DFT results

formula	system	method	remark	shortest bond length Ti-Si [Å]	longest bond length Ti-Si [Å]	bond length Ti-I (to the adsorbate) [Å]	bond length Ti-Ti (to the adsorbate) [Å]
bare C54-TiSi2(001)	surface Ti atom (bonded to 8 Si, and to I and Ti of the adsorbate; level with the adsorbate-free surface's top heavy atom; one of 2 alike) beside intact adsorbed TiI4, coverage 0.64 per nm²	r²SCAN+rVV10	the thin slab distorts; the surface is metastable, as it has a lower form; partly dissociated, with a bond stretched by over 18%	2.56	2.89	2.80	3.15